Simulation summary

At the r2SCAN level, Hf₄Al₃Ge₅ (Pmm2) shows a density of 9.07 g/cm³, a formation energy with respect to competing phases of 29 meV/atom, a cohesive energy per atom of 5.15 eV per atom and a DOS at the Fermi level of 0.31 per eV per atom.

At the r2SCAN+rVV10 level, Ag12Te (P4/nmm) shows a density of 9.84 g/cm³, a formation energy with respect to competing phases of 33 meV/atom, a cohesive energy per atom of 3.10 eV per atom and a DOS at the Fermi level of 0.32 per eV per atom.

At the r2SCAN+U level, Ba₂NiIrO₆ (P3m1) shows a density of 7.72 g/cm³, a formation energy with respect to competing phases of 30 meV/atom and a DOS at the Fermi level of 0.14 per eV per atom.

At the r2SCAN level, GaAsO₄ (gallium(III) arsenate) (C222₁) shows a density of 3.90 g/cm³, a formation energy with respect to competing phases of 13 meV/atom and a cohesive energy per atom of 4.48 eV per atom. Measurements on GaAsO4 (hexagonal, P3121) find a density of 4.2 g/cm³.